Q: What does r2SCAN give for Ba<sub>2</sub>Au<sub>3</sub>In<sub>4</sub>Ga (P-4m2)?
A: The density of states at the Fermi level with spin-orbit coupling is 0.50 per eV per atom.

Q: What does r2SCAN give for ScCu<sub>2</sub>Zn<sub>2</sub> (P2<sub>1</sub>/m)?
A: The electronic density of states at the Fermi level N(E<sub>F</sub>) is 0.36 per eV per atom.

Task: estimate the r2SCAN+U result for KNpO2(NO3)3 (C2/c).
Answer: net magnetization 0.06 Bohr magnetons per atom

Task: estimate the r2SCAN result for Ta<sub>4</sub>InSnC<sub>2</sub> (P-6m2).
Answer: reflectivity for light of wavelength 450 nm 43 %, reflectivity for light of wavelength 550 nm 46 %, reflectivity for light of wavelength 633 nm 50 % and reflectivity for light of wavelength 650 nm 53 %

Task: estimate the r2SCAN result for Ca<sub>2</sub>NiGa<sub>7</sub> (P-4m2).
Answer: unscreened Drude plasma frequency ħω_p 4.82 eV, lowest of the three principal unscreened plasma energies 3.25 eV, lowest volume plasmon energy E<sub>p</sub> 13.77 eV, percentage of solar radiation absorbed by an opaque slab 40 %, visible light transmission (VLT) through a 10 nm film 16 % and width of the hyperbolic frequency range 0.00 eV

Q: What does r2SCAN+rVV10 give for C4H8AgN3S (P21/m)?
A: The formation energy relative to the convex hull is 180 meV/atom, the cohesive energy is 4.20 eV/atom and the ρ is 2.19 g/cm^3.

Task: estimate the r2SCAN result for Li<sub>3</sub>TbY<sub>2</sub>Se<sub>6</sub> (C2/m).
Answer: VB1–VB2 splitting 0.05 eV

Measurements on Cu6Hg3Sb4S12 (R3) find a density of 5.88 g/cm³ (gruzdevite, calculated from X-ray cell).
Task: estimate the r2SCAN result for Cu6Hg3Sb4S12 (R3).
Answer: formation energy relative to the convex hull 16 meV/atom, cohesive energy 3.11 eV/atom, ρ 5.66 g/cm^3 and spin-orbit-corrected formation energy per atom -0.296 eV/atom

Task: estimate the r2SCAN result for YCu<sub>2</sub>P<sub>2</sub> (P-3m1).
Answer: K<sub>0</sub> 111 GPa

Q: What does r2SCAN give for MgAg9Zn2 (P4/mmm)?
A: The formation energy is -0.05 eV/atom.

Q: What does r2SCAN give for CsCl-type PrCd?
A: The elastic modulus c<sub>11</sub> is 64.9 GPa, the elastic modulus c<sub>12</sub> is 43.9 GPa and the elastic modulus c<sub>44</sub> is 31.0 GPa.

Task: estimate the r2SCAN result for Sc<sub>6</sub>C<sub>2</sub>AsS<sub>3</sub> (C2/m).
Answer: real dielectric function ε<sub>1</sub>(633 nm) 13 and absorptive part ε<sub>2</sub> of the complex permittivity for 633 nm light 7.2

Q: What does r2SCAN+U give for AgCu(SeO<sub>4</sub>)<sub>2</sub> (P-1)?
A: The Curie–Weiss temperature is -58 K.

Task: estimate the r2SCAN+rVV10 result for Cs<sub>2</sub>Cd<sub>3</sub>Br<sub>8</sub> (C2/m).
Answer: formation energy -1.34 eV/atom

Q: What does HSE06 give for AgInI4 (I-4)?
A: The calculated min. direct gap is 2.82 eV, the bandgap calculated with spin–orbit coupling (SOC) is 2.49 eV and the calculated E<sub>g</sub>^dir (with SOC) is 2.49 eV.

Task: estimate the r2SCAN result for Ti2Fe (Cmcm).
Answer: ρ × λ (worst axis) 50.3 ×10⁻¹⁶ Ω m²